Ag4Cr in P-1, triclinic by PBEsol+DMFT => maximum long-time d-shell magnetic moment in the paramagnetic phase 4.512 μ_B, largest instantaneous d-electron local moment 4.570 μ_B
CrNi6Sn in P4/mmm, +2% uniaxial strain along [001] by PBEsol+DMFT => maximum long-time d-shell magnetic moment in the paramagnetic phase 2.204 μ_B, largest instantaneous d-electron local moment 2.876 μ_B
MoN in Pnma, orthorhombic by PBEsol+DMFT => maximum long-time d-shell magnetic moment in the paramagnetic phase 0.086 μ_B, largest instantaneous d-electron local moment 1.654 μ_B, quasiparticle mass enhancement factor m*/mb 1.118
Mg3MnO4 in Cmmm, on the lattice of Mg3CuO4 by PBEsol+DMFT => maximum long-time d-shell magnetic moment in the paramagnetic phase 4.825 μ_B, largest instantaneous d-electron local moment 4.842 μ_B
FeRh4 in R-3m, rhombohedral, at p = 12 GPa by PBEsol+DMFT => maximum long-time d-shell magnetic moment in the paramagnetic phase 1.831 μ_B, largest instantaneous d-electron local moment 2.464 μ_B, quasiparticle mass enhancement factor m*/mb 2.252
karrooite (MgTi2O5) in Cmcm, +0.8% biaxial strain in the (010) plane by PBEsol+DMFT => maximum long-time d-shell magnetic moment in the paramagnetic phase 0.028 μ_B, largest instantaneous d-electron local moment 1.164 μ_B
VNi in P4/nmm by PBEsol+DMFT => maximum long-time d-shell magnetic moment in the paramagnetic phase 0.242 μ_B, largest instantaneous d-electron local moment 1.907 μ_B, quasiparticle mass enhancement factor m*/mb 1.337
Ti2Te3 in R-3, rhombohedral by PBEsol+DMFT => maximum long-time d-shell magnetic moment in the paramagnetic phase 0.391 μ_B, largest instantaneous d-electron local moment 1.654 μ_B, quasiparticle mass enhancement factor m*/mb 1.338
In3Ni2 in P-3m1, trigonal by PBEsol+DMFT => maximum long-time d-shell magnetic moment in the paramagnetic phase 0.031 μ_B, largest instantaneous d-electron local moment 0.953 μ_B, quasiparticle mass enhancement factor m*/mb 1.215
HfVS2Se2 in P-3m1 by PBEsol+DMFT => maximum long-time d-shell magnetic moment in the paramagnetic phase 0.882 μ_B, largest instantaneous d-electron local moment 1.981 μ_B, quasiparticle mass enhancement factor m*/mb 1.863
NiZr2Si in Pmma, orthorhombic by PBEsol+DMFT => maximum long-time d-shell magnetic moment in the paramagnetic phase 0.058 μ_B, largest instantaneous d-electron local moment 1.038 μ_B, quasiparticle mass enhancement factor m*/mb 1.071
TiHfSSe2Te in Pm, monoclinic by PBEsol+DMFT => maximum long-time d-shell magnetic moment in the paramagnetic phase 0.095 μ_B, largest instantaneous d-electron local moment 1.484 μ_B, quasiparticle mass enhancement factor m*/mb 1.095
CuV2Si in Ama2, orthorhombic by PBEsol+DMFT => maximum long-time d-shell magnetic moment in the paramagnetic phase 0.395 μ_B, largest instantaneous d-electron local moment 1.951 μ_B, quasiparticle mass enhancement factor m*/mb 1.314
CdNi2 in Pnma by PBEsol+DMFT => maximum long-time d-shell magnetic moment in the paramagnetic phase 0.227 μ_B, largest instantaneous d-electron local moment 0.969 μ_B, quasiparticle mass enhancement factor m*/mb 2.017
Ga5Co4Mn in P4/mmm, tetragonal by PBEsol+DMFT => maximum long-time d-shell magnetic moment in the paramagnetic phase 2.382 μ_B, largest instantaneous d-electron local moment 2.864 μ_B
Cu8PtMn2 in C2/m, monoclinic by PBEsol+DMFT (remark: not the ground state) => maximum long-time d-shell magnetic moment in the paramagnetic phase 3.610 μ_B, largest instantaneous d-electron local moment 3.735 μ_B
Ni4SnSb in P4mm by PBEsol+DMFT => maximum long-time d-shell magnetic moment in the paramagnetic phase 0.085 μ_B, largest instantaneous d-electron local moment 0.980 μ_B, quasiparticle mass enhancement factor m*/mb 1.427
CaIrFeP2 in I-4m2 by PBEsol+DMFT => maximum long-time d-shell magnetic moment in the paramagnetic phase 0.245 μ_B, largest instantaneous d-electron local moment 1.673 μ_B, quasiparticle mass enhancement factor m*/mb 1.206
AlCo3Mn2 in Cmmm, orthorhombic, uniaxially strained by -0.5% along [001] by PBEsol+DMFT => maximum long-time d-shell magnetic moment in the paramagnetic phase 3.148 μ_B, largest instantaneous d-electron local moment 3.394 μ_B
CdV8 in I4/mmm, tetragonal by PBEsol+DMFT => maximum long-time d-shell magnetic moment in the paramagnetic phase 0.313 μ_B, largest instantaneous d-electron local moment 1.951 μ_B, quasiparticle mass enhancement factor m*/mb 1.339
Al5NbTi2 in I4/mmm, tetragonal by PBEsol+DMFT => maximum long-time d-shell magnetic moment in the paramagnetic phase 0.251 μ_B, largest instantaneous d-electron local moment 1.708 μ_B, quasiparticle mass enhancement factor m*/mb 1.179
CoCdCsH6 in P312, trigonal, at p = 6 GPa by PBEsol+DMFT => maximum long-time d-shell magnetic moment in the paramagnetic phase 0.032 μ_B, largest instantaneous d-electron local moment 1.179 μ_B
Nb2TiGe in Cmcm, orthorhombic by PBEsol+DMFT => maximum long-time d-shell magnetic moment in the paramagnetic phase 0.123 μ_B, largest instantaneous d-electron local moment 1.752 μ_B, quasiparticle mass enhancement factor m*/mb 1.143
Co2Fe2Ni3 in Imm2, orthorhombic by PBEsol+DMFT => maximum long-time d-shell magnetic moment in the paramagnetic phase 2.177 μ_B, largest instantaneous d-electron local moment 2.556 μ_B
MoWCd2N4 in P-6m2, hexagonal by PBEsol+DMFT => maximum long-time d-shell magnetic moment in the paramagnetic phase 0.044 μ_B, largest instantaneous d-electron local moment 1.667 μ_B, quasiparticle mass enhancement factor m*/mb 1.024
MnTiSe8 in P422, tetragonal by PBEsol+DMFT => maximum long-time d-shell magnetic moment in the paramagnetic phase 1.018 μ_B, largest instantaneous d-electron local moment 2.166 μ_B, quasiparticle mass enhancement factor m*/mb 1.632
Ni2PdSc3 in P4/mmm, tetragonal by PBEsol+DMFT => maximum long-time d-shell magnetic moment in the paramagnetic phase 0.058 μ_B, largest instantaneous d-electron local moment 1.005 μ_B, quasiparticle mass enhancement factor m*/mb 1.115
TiS2 in P63/mmc, hexagonal by PBEsol+DMFT => maximum long-time d-shell magnetic moment in the paramagnetic phase 0.063 μ_B, largest instantaneous d-electron local moment 1.453 μ_B, quasiparticle mass enhancement factor m*/mb 1.055
Co4NiAl3 in P4mm, +1.12% shear strain between [001] and [100] by PBEsol+DMFT => maximum long-time d-shell magnetic moment in the paramagnetic phase 1.162 μ_B, largest instantaneous d-electron local moment 1.712 μ_B, quasiparticle mass enhancement factor m*/mb 2.976
AlCr4Mo in F-43m, cubic by PBEsol+DMFT => maximum long-time d-shell magnetic moment in the paramagnetic phase 0.115 μ_B, largest instantaneous d-electron local moment 1.937 μ_B, quasiparticle mass enhancement factor m*/mb 1.225
Al4Cu3Co in P4/mmm, tetragonal by PBEsol+DMFT => maximum long-time d-shell magnetic moment in the paramagnetic phase 0.245 μ_B, largest instantaneous d-electron local moment 1.302 μ_B, quasiparticle mass enhancement factor m*/mb 1.286
VHf2S2Se4 in P-3m1, trigonal, uniaxially strained by -0.8% along [0001] by PBEsol+DMFT => maximum long-time d-shell magnetic moment in the paramagnetic phase 1.003 μ_B, largest instantaneous d-electron local moment 1.996 μ_B, quasiparticle mass enhancement factor m*/mb 1.950